Formula & Symmetry & Case & Functional & Remark & net magnetic moment μ [μB/atom] \\
\hline
SrCoNi2 & R-3m & - & PBEsol+SOC & - & 0.5 \\
Pb2RuBiO6 & - & (001)-oriented film, ca. 8 Å thick, in the ordered crystal's own setting, outermost Pb sites occupied by Ba & HISS & - & 0.3 \\
Co3Ga2SnGe & C2/c & - & DFT-r2SCAN & - & 0.2 \\
Fe2HfSi2 & Pbcm & (010) surface, 13.9 Å film & DFT-r2SCAN & doubtful & 0.0 \\
gadolinium orthovanadate (GdVO4) & I41/a & (001)-oriented surface, 8.5 Å thick layer & BEEF-vdW & - & 1.2 \\
Fe3Ir & Pmmn & - & DFT-HSE06 & - & 2.4 \\
Co2PtNi2 & R-3m & (10-11)-oriented surface, 6.7 Å thick layer & r²SCAN+rVV10 & - & 1.2 \\
IrRhCo2 & I-4m2 & (100)-oriented surface, 7.2 Å thick layer & MGGAC & - & 1.4 \\
TiNb3Co8Al4 & Pm-3m & - & DFT-PBEsol & - & 0.4 \\
CaFeNiAs2 & I-4m2 & (100) surface, 4.0 Å film & WC & not the ground state & 0.5 \\
TiInAl2N4 & Pm & - & DFT (LDA) & - & 0.1 \\
double perovskite Ca2FeOsO6 & P21/c & - & r²SCAN+rVV10 & doubtful: the run may have ended in a false, metastable or unconverged electronic or spin state & 0.8 \\
Sc2Mn2FeCo3C2 & Fmmm & - & HSE12 & - & 1.3 \\
copper(II) tantalate (CuTa2O6) & Imm2 & (100)-oriented surface, 11.3 Å thick layer & DFT-PBEsol & - & 0.1 \\
K2VCl3F & Immm & - & PBEsol+SOC & not the ground state & 0.4 \\
Mn3N2 & R-3c & - & PBEsol+SOC & - & 1.2 \\